Computed values

* TbSmK₂O₄ in P2/m: r²SCAN shifted to the HSE06 gap n(589 nm, E ⊥ ab) 1.79, refractive index at 589 nm for light polarized along b 1.88, refractive index na at 589 nm 1.88
* Th(AsO4)Br in C2/m: DFT-r2SCAN EFG Vzz (Th) 7.74 ×10²¹ V/m², η of the EFG at Th 0.29, magnitude of CQ(Th) 582 MHz, highest-frequency Th NQR line 172 MHz, EFG Vzz (As) 6.06 ×10²¹ V/m², η of the EFG at As 0.45
* full-Heusler TiFe₂Si: DFT-r2SCAN C11 491 GPa, C12 132 GPa, C44 166 GPa
* CrAgRb₂S₄ in Fddd: r²SCAN+rVV10 shifted to the HSE06 gap refractive index na at 589 nm 2.73, refractive index at 589 nm for light polarized along b 2.36, refractive index along the c axis at 589 nm 2.24
* Zn₂NaRb₇O₆ in P-1: DFT-r2SCAN electron effective mass me* at 11° to [101] 0.38 m_0, electron effective mass me* at 21° to [110] 0.39 m_0, electron effective mass me* at 23° to [1−1−1] 0.44 m_0
* LaPdAu4 in P-6m2: DFT-r2SCAN width of the hyperbolic frequency range 0.00 eV, average interband dielectric loss factor ε″ over the 800–2500 nm band 40
* In₂Ca₅P₆ in Pbam: DFT-r2SCAN calculated minimum vertical gap between the valence and conduction bands 0.79 eV
* CrVSi₄ in P2: DFT-r2SCAN worst-axis ρ0λ 56.4 ×10⁻¹⁶ Ω m², degree of spin polarization of the current -76 %
* PdWHf₂ in P4/mmm: DFT-r2SCAN Fermi-level DOS projected onto Hf 5d orbitals (per eV per Hf atom) 0.50, Fermi-level DOS projected onto W 5d orbitals (per eV per W atom) 0.85, Fermi-level DOS projected onto Pd 4d orbitals (per eV per Pd atom) 0.19
* GaCoCu₂O₄ in P-3m1: DFT-HSE06 calculated Eg 2.55 eV
* SnScCuS₃ in Cmcm: DFT-r2SCAN volume 19.4 Å³ per atom
* HfTi12Sn3 in Pmmm: DFT-r2SCAN density of electronic states at εF 0.74 per eV per atom